At the r2SCAN meta-GGA level, Mn2LiH4 [Fd-3m] shows a calculated band gap of 0.00 eV. At the r2SCAN+rVV10 level, Pt2SnVSe6 [Pnnm] shows a volume of 21.6 Å³ per atom.